Computed values

r2SCAN molecular dynamics predicts that the recoil ejection of Mg from the surface of hydroxylated MgO(111), with 13.1 bridging OH per nm² (kick along the outward normal to the Mg atom, which has 6 Mg-O bonds to the surface and lies 2.02 Å below the highest atom, 0.91 nm² cell at 0 K, one trajectory after a recoil of 22.13 eV) has a rise of the Mg (at 33.73 fs) of 3.56 Å, a rise of the Mg (at 40.17 fs) of 4.04 Å, a rise of the Mg (at 48.38 fs) of 4.57 Å, a rise of the Mg (at 55.83 fs) of 5.01 Å, a rise of the Mg (at 66.33 fs) of 5.58 Å and a rise of the Mg (at 75.33 fs) of 6.02 Å.